At the r2SCAN level, a (001) slab of MnP-type iridium monosilicide (slab thickness = 9.4 Å) shows a calculated energy gap of 0.00 eV.

According to r2SCAN, neutral N_C in TaNbCN [P3m1, #156] (cell size N_atoms = 36) has a mean outward relaxation of the nearest neighbours around the defect of 0.004 Å and a maximum host-atom displacement of 0.016 Å.